When RbSrCO3F (P-6m2) is calculated with RPA@r²SCAN, the formation energy is -2.6 eV/atom.

When Cd3Hg3Se2TeS3 (Cm, no. 8) is calculated with LDA (remark: doubtful: it includes the strain energy of another functional's geometry), the formation energy is -0.4 eV/atom.

We ran PET-MAD-S 1.6 (machine-learned potential) on Zn2Y2Cu2As3P (Cm, no. 8) and found that its formation energy is -0.8 eV/atom.

When B4P2BiSb (P-4m2, no. 115) is calculated with RPA@r²SCAN, the formation energy is 0.2 eV/atom.